Simulation summary

Compound & Case & Functional & Remark & Quadrupole coupling C_Q of ¹¹⁵In [MHz] \\
\hline
amorphous InGaZnO$_4$ with a low mass density of 5.24 g cm⁻³ & In atom (bonded to 6 O; 2.68 Å from the defect) at interstitial H (charge +1; as a hydroxyl; nearest metals In at 2.6 Å, In at 2.7 Å, In at 2.7 Å, Zn at 2.7 Å and Zn at 3.6 Å) & HSE06 on r²SCAN geometries & such values missed their lab check, which had only other elements; a learned potential made the glass & -50 \\